Simulation summary

BAs:S (F-43m, N_S = 5.7×10²⁰ cm⁻³, 1.56% of As sites), periodic charge-neutral doping, pristine r2SCAN lattice constants
functional: DFT-r2SCAN
remark: not checked against measurements
change from spin-orbit coupling in the Fermi level's depth in the band (undoped host with as many electrons in rigid bands): -0.001 eV